compound & system & theory & remark & core-level Ti 2p3/2 binding-energy shift (relative to the substrate's own line) [eV] \\
\hline
clean TiN(100) & surface Ti atom (bonded to 5 N, and to Cl of the adsorbate; 0.1 Å below the adsorbate-free surface's top heavy atom; one of 5 alike) beside intact adsorbed Si2Cl6, at a coverage of 0.86/nm² & RPBE ΔSCF on r2SCAN+rVV10 geometries & its lab check passed, but had no case like this; partly dissociated, with a bond stretched by over 18% & 0.18 \\
bare C54-TiSi2(001) & surface Ti atom (bonded to 8 Si, and to F of the adsorbate; 0.2 Å above the adsorbate-free surface's top heavy atom) beside reacted octafluorocyclobutane (split into F (on Ti), C4F5 (on Ti) and 2 × F (on Si and Ti)), coverage 0.64 per nm² & RPBE ΔSCF on r2SCAN+rVV10 geometries & its lab check passed, but had no case like this; the thin slab distorts; the surface is metastable, as it has a lower form; other products may be lower & 1.02 \\